DFT results

At the PBEsol on r2SCAN geometries level, Ge migration by the interstitial mechanism in IrO2 (space group P42/mnm) (remark: not checked against measurements) shows an E_m along [001] of 1.15 eV, an upper bound on the barrier to 3D long-range migration, E_m of 1.94 eV and a solution energy at the highest saddle point, relative to bulk Ge of 4.58 eV.
According to r²SCAN, diffusion of the pair of substitutional Si and a vacancy on Al sites in bulk CsCl-type RhAl (remark: not checked against measurements) has a barrier to migration of 2.35 eV.
At the PBEsol on r2SCAN geometries level, calcium diffusion via vacancies in RuAl (ruthenium aluminide) (space group Pm-3m, No. 221) (on Al's site, paired with a vacancy of Al) (remark: not checked against measurements; an upper bound; activation energies built on it missed their lab check) shows a barrier to long-range 3D migration of 3.72 eV and a highest saddle-point energy for solute jumps, relative to the most stable solute–vacancy pair of 2.49 eV.
According to RPBE on r2SCAN geometries, hafnium diffusion via vacancies in Al3Sc (scandium trialuminide) (space group Pm-3m, No. 221) (starting from Hf on Al's site and a vacancy of Al, whose lowest pair has Hf moved to Sc's site) (remark: not checked against measurements; an upper bound; activation energies built on it missed their lab check) has a barrier to long-range 3D migration of 1.26 eV and a highest saddle-point energy for solute jumps, relative to the most stable solute–vacancy pair of 0.84 eV.
At the r²SCAN level, rhodium diffusion via vacancies in TiSi2 (titanium disilicide) (space group Cmcm, No. 63) (on Si's site, paired with a vacancy of Si, axes a < c < b) (remark: not checked against measurements; activation energies built on it missed their lab check) shows an in-plane migration barrier, (010) plane of 1.18 eV, an upper bound on the barrier to 3D long-range migration, E_m of 2.55 eV and a highest saddle-point energy for solute jumps, relative to the most stable solute–vacancy pair of 1.18 eV.
According to r²SCAN, migration of the cobalt interstitial in TaN (tantalum nitride) (space group P-62m, No. 189) (remark: not checked against measurements) has an E_m along [001] of 1.85 eV and a barrier to long-range 3D migration of 2.98 eV.
At the DD-r2SCAN level, migration of the nickel interstitial in sinoite (disilicon dinitride oxide) (path: the lowest for long-range travel along one line, charge 0) (remark: not checked against measurements) shows an activation barrier for hopping of 0.56 eV.
At the optB86b-vdW on r2SCAN geometries level, migration of the chromium interstitial in Ni2Si (dinickel silicide) (space group Pnma, No. 62) (axes b < a < c) (remark: not checked against measurements) shows an E_m along [010] of 1.08 eV, a barrier to long-range 3D migration of 1.22 eV and a solution energy at the highest saddle point, relative to bulk Cr of 4.77 eV.
At the r²SCAN level, migration of the titanium interstitial in Ta2C (tantalum hemicarbide) (space group P-3m1, No. 164) (remark: not checked against measurements; a lower, disordered structure isn't counted) shows an in-plane migration barrier, (001) plane of 2.26 eV, an upper bound on the barrier to 3D long-range migration, E_m of 3.38 eV and a solution energy at the highest saddle point, relative to bulk Ti of 9.29 eV.
According to optB86b-vdW on r2SCAN geometries, cadmium diffusion via vacancies in ZrN (zirconium nitride) (space group Fm-3m, No. 225) (on Zr's site, paired with a vacancy of Zr) (remark: not checked against measurements; activation energies built on it missed their lab check) has a barrier to long-range 3D migration of 4.03 eV and a highest saddle-point energy for solute jumps, relative to the most stable solute–vacancy pair of 1.14 eV.
According to GGA-PBEsol, diffusion of the pair of substitutional Mo and a vacancy on Ni sites along the Σ5 (310)[001] symmetric tilt grain boundary in CsCl-type NiAl (remark: not checked against measurements; a path might leave an antisite behind; may depend on the cell's width; a lower path may exist) has an activation energy for migration along [1-30] of 3.91 eV, a lowest-direction migration energy relative to bulk of -0.36 eV and a migration barrier in the easiest direction minus the bulk's, plus the segregation energy of -1.41 eV.
At the r²SCAN level, Ti migration by the vacancy mechanism in Ni2Al3 (space group P-3m1) (on Al's site, paired with a vacancy of Al) (remark: not checked against measurements; an upper bound; activation energies built on it missed their lab check) shows an in-plane migration barrier, (001) plane of 0.89 eV, an upper bound on the barrier to 3D long-range migration, E_m of 1.18 eV and a highest saddle-point energy for solute jumps, relative to the most stable solute–vacancy pair of 0.67 eV.